Computed values

rhombohedral Mn4GaGe3 [No. 146] by r²SCAN → number of electrons in occupied 4s states per Ge atom 1.5, E_F-referenced center of mass of the occupied Ge 4s partial DOS -8.95 eV, number of electrons in occupied 4p states per Ge atom 3.0, E_F-referenced center of mass of the occupied Ge 4p partial DOS -3.96 eV
tetragonal BaCo2B2 [No. 139] by r²SCAN → average atomic basin volume of barium from Bader analysis 25.1 Å3, average atomic basin volume of cobalt from Bader analysis 12.2 Å3, average atomic basin volume of boron from Bader analysis 12.5 Å3
orthorhombic C6HN2OS4 [No. 43] by HSE06 → computed single-spin-channel band gap 1.83 eV
tetragonal YRu2GeSi [No. 107] by r²SCAN → Fermi-level DOS projected onto Y 4d orbitals (per eV per Y atom) 0.50, Fermi-level DOS projected onto Ru 4d orbitals (per eV per Ru atom) 0.53, Fermi-level DOS projected onto Ge 4s orbitals (per eV per Ge atom) 0.027, Fermi-level DOS projected onto Ge 4p orbitals (per eV per Ge atom) 0.18, Fermi-level DOS projected onto Si 3p orbitals (per eV per Si atom) 0.15
orthorhombic EuV2O6(IO3) [No. 57] by HSE06 → computed energy gap 2.70 eV
Cu2Ga2Se3S [C2] by GW (G0W0@r2SCAN) → quasiparticle residue at the top of the valence band 0.71, QP weight at the CBM 0.78
rhombohedral YPt3Ga3 [No. 148] by r²SCAN → Fermi-level DOS projected onto Y 4d orbitals (per eV per Y atom) 0.32, Fermi-level DOS projected onto Pt 5d orbitals (per eV per Pt atom) 0.12, Fermi-level DOS projected onto Ga 4s orbitals (per eV per Ga atom) 0.033, Fermi-level DOS projected onto Ga 4p orbitals (per eV per Ga atom) 0.20
langasite-type Ca3Al3NbSi2O14 by r²SCAN → B/G 2.23, longitudinal sound velocity v_L 7.18 km/s, speed of sound (transverse waves) 3.80 km/s, mean acoustic wave velocity 4.25 km/s, Θ_D 555 K, κ_L,min 1.6 W/mK
rhombohedral AcURu2 [No. 166] by r²SCAN → (ρλ)_max (worst transport axis) 43.2 ×10⁻¹⁶ Ω m², current spin polarisation P -16 %
monoclinic Hf2ZrNi2Pd2As4 [No. 6] by r²SCAN → number of electrons in occupied 4d states per Pd atom 9.2, E_F-referenced center of mass of the occupied Pd 4d partial DOS -3.74 eV, number of electrons in occupied 4s states per As atom 1.5, E_F-referenced center of mass of the occupied As 4s partial DOS -12.27 eV, number of electrons in occupied 4p states per As atom 3.8, E_F-referenced center of mass of the occupied As 4p partial DOS -4.39 eV
orthorhombic tin diselenide [No. 72], tin-119 Mössbauer spectra by r2SCAN+rVV10 → δ(Sn) relative to CaSnO3 or SnO2 1.58 mm/s, electric quadrupole splitting at the tin nucleus -0.36 mm/s, V_zz at the Sn nucleus 3.94 ×10²¹ V/m², η_Q(Sn) 0.86
triclinic C22H20CoN6O10 [No. 2] by r2SCAN+rVV10 → paramagnetic Curie–Weiss temperature -0.13 K